First-principles data

Q: What does r2SCAN with a full core hole give for an O atom (neighbours In at 2.04 Å (which has 4 O), Zn at 2.08 Å (5 O), In at 2.10 Å (6 O)) in a-InGaZnO4 (non-defective cell, melt-quench realization 5, spectrum broadened by 1 eV, photon energies calibrated using the experimental ZnO peak) (remark: such values missed their lab check; a learned potential made the glass)?
A: The leading-edge position of the O K-edge XAS at σ_abs = 0.25 Mb is 531.37 eV, the spectral centroid E_c of the oxygen K-edge absorption in the range 528 to 548 eV is 538.31 eV, the O K-edge NEXAFS peak position (1st of 4) is 533.0 eV, the energy position of oxygen K-edge XANES peak 2 of 4 is 538.5 eV, the position of the 3rd of 4 oxygen K-edge X-ray absorption peaks is 540.3 eV and the O K-edge NEXAFS peak position (4th of 4) is 544.3 eV.

Task: estimate the RPBE//rev-vdW-DF2 result for direct dissociation of CH* to adsorbed C and adsorbed H over Rh(111) (remark: not checked against measurements).
Answer: energy of reaction with all species adsorbed separately 0.37 eV

Q: What does r2SCAN ΔSCF on r2SCAN+rVV10 geometries give for a Hf atom (in C6H18HfN3O3; bonded to 3 N and O, and to 2 O of the surface) of the adsorbed product of the step O-Hf(NMe2)3* + O3 → O-Hf(NMe2)2(NMeCH2-OOOH)* (earlier: Hf(NMe2)4 binds at O-H and loses NMe2 as HNMe2) on hydroxylated (-111) surface of monoclinic HfO2 with 2.3 terminal and 2.3 bridging OH groups per nm² (θ = 0.76 nm⁻²) (remark: not checked against measurements; the product may have lower forms; less sure for a transition metal in a compound)?
A: The ΔBE(Hf 4f7/2) vs. Hf bound to 4 N in Hf(NMe2)4(g) is 0.42 eV, the initial-state part of the Hf 4f7/2 shift (relative to Hf bonded to 4 N in gaseous Hf(NMe2)4) is 1.31 eV and the final-state (screening) part of the Hf 4f7/2 shift (relative to Hf bonded to 4 N in gaseous Hf(NMe2)4) is -0.89 eV.

Task: estimate the harmonic transition-state theory on RPBE//rev-vdW-DF2 result for the decomposition of surface-bound CH3C(CH2)C(C)CH2 to surface-bound CH2C(C)C(CH2)CH2 and hydrogen adatom on Ru(10-15).
Answer: log10 k_f(200 °C) in s⁻¹ 4.4, log10 k_f(300 °C) in s⁻¹ 5.8, log10 k_f(400 °C) in s⁻¹ 6.9 and log10(k_rev/s⁻¹) at 300 °C, per site at unit coverages 5.8